Simulation summary

With r2SCAN, we obtain for antimony replacing selenium in Ni<sub>3</sub>Se<sub>4</sub>O<sub>10</sub>Cl<sub>2</sub> in #12 (1/8 substitution) (remark: not the ground state) a total spin magnetic moment of the cell of 11 μB and a maximum spin magnetic moment on a single atom of 1.673 μB.
With r2SCAN, we obtain for sulfur replacing fluorine in InCdGaF<sub>6</sub> in #149 (1/18 substitution) a total spin magnetic moment of the cell of 1 μB.